DFT results

Within DFT (PBEsol), alpha-Cr5Al8 is found to have an average DOS within approximately ±0.4 eV of the Fermi level of 0.841 states/eV per atom, a spin polarization near the Fermi level of 0.08 % and a maximum local spin moment of 0.812 Bohr magnetons.
CrB-type SrGe(001) surface (10.3 Å thick film) was studied in vdW-DF3-opt2, where its workfunction equals 3.2 eV.